| crystal | space group | system | functional | remark | result | experiment |
|---|---|---|---|---|---|---|
| K₂MgPbTe₄ | I-42m, tetragonal | - | WC | - | volume per atom 33.0 Å3/atom | - |
| Y2CS | R3m | -0.75% biaxial strain in the (11-20) plane | PBEsol0 | - | computed direct band gap 1.680 eV | - |
| Pd₆InSb | P-6m2, hexagonal | - | PET-OMat-S (machine-learned potential) | without LO-TO splitting | top zone-centre optical mode 199 cm^-1 | - |
| ScAgGa | P-6m2, hexagonal | uniaxial strain ε = +0.75% along [1-100] | HSE06 | - | density of electronic states g(E) within roughly 0.2 eV on either side of the Fermi level 0.485 states/eV per atom; average Fermi velocity 5.633 10⁵ m/s; E(ε) − E(0) 0.538 meV per atom; uniaxial stress σ (positive in tension) 1.128 GPa | - |
| stannic sulfide (SnS₂) | Ibam, orthorhombic | - | rVV10 | - | computed Eg 1.58 eV | SnS2 (P-3m1): band gap 2.28 eV (single crystal, 300 K, indirect, XPS and IPES) |
| Ti₂WAu | Ama2, orthorhombic | - | PBEsol | - | modulus of rigidity (Hill average) 86.19 GPa; E_Hill 225.4 GPa; νH 0.308; polycrystalline P-wave velocity 4.984 km s⁻¹; shear sound speed (polycrystalline) 2.627 km s⁻¹; elastic Debye temperature θD 348.2 K | - |
| manganese(II) carbodiimide (MnCN₂) | P-6m2, hexagonal | - | LDA | - | largest atomic spin magnetic moment 4.593 μ_B | - |
| Ir₄PdAuZn₆ | I4/mmm, tetragonal | uniaxial strain ε = +1% along [001] | PBEsol | without LO-TO splitting | top zone-centre optical mode 239 cm^-1 | - |
| Y₆TeO₁₂ | R-3, rhombohedral | - | PBEsol+SOC | - | computed direct band gap 3.036 eV | - |
| Bi₃SbTe₄Br₄ | Cm, monoclinic | - | r2SCAN+D3(BJ) | - | direction-averaged hole mass mh (harmonic mean) 0.897 m0; highest Γ-point phonon frequency of the simulation cell 169.3 cm^-1; enthalpy of mixing ΔH_mix from the P21/m end members SbTeBr and BiTeBr -1.506 meV per atom | - |
| InAlO₃ | P2₁/m, monoclinic | - | PBEsol | - | modulus of rigidity (Hill average) 63.22 GPa; E_Hill 164.9 GPa; νH 0.304; polycrystalline P-wave velocity 6.697 km s⁻¹; shear sound speed (polycrystalline) 3.550 km s⁻¹ | - |
| Sc2CF2 | P-3m1 | - | HISS | - | computed Eg 2.23 eV | - |